DFT results

[DFT-r2SCAN] Mn3Sn (P6_3/mmc), (0001) surface plane, 4.2 Å thick film: electronic density of states near the Fermi level (within about 0.2 eV) = 0.845 states/eV per atom, DOS spin polarization near E_F = -44.09 %, maximum spin magnetic moment on a single atom = 3.381 μ_B